Calculated properties

## cubic AuGaZr [F4̄3m, No. 216]
PBEsol results
remark: without LO-TO splitting
highest zone-center phonon: 197 cm-1